{"formula": "ZnBr2", "sg": "P-3m1", "xc": "HSE06+D3", "calculated smallest direct gap [eV]": 4.660}
{"formula": "scheelite-type HfGeO4", "case": "(001) in-plane biaxial strain of +2.4%, no out-of-plane cell relaxation", "xc": "SevenNet-l3i5 (machine-learned potential)", "E_strain [meV per atom]": 20.42, "average in-plane stress (σ_xx + σ_yy)/2 (tensile > 0) [GPa]": 12.30}
{"formula": "NiSnF6", "sg": "R-3", "xc": "r2SCAN+rVV10", "maximum local spin moment [μB]": 1.770}
{"formula": "InGaAlAs3", "sg": "Cc", "xc": "DFT-PBEsol", "transverse elastic wave velocity in the polycrystal [km s⁻¹]": 2.683, "Debye temperature from elastic constants [K]": 306.5, "harmonic mean of the directional hole effective masses [mₑ]": 0.106}